Calculated properties

orthorhombic PZO; r²SCAN; strongest IR peak position 197 1/cm; absolute infrared intensity of the most intense band 835 km/mol; infrared intensity sum 7082 km/mol; maximum polar-mode LO frequency ωLO 753 1/cm
Ca2YSbO6 (Pc), at 300 K; r²SCAN; 100 × F_cubic/F_harmonic at classical thermal displacements 14; four-phonon percentage of the total scattering rate of heat-carrying phonons 27; coherence contribution to lattice thermal conductivity in percent 44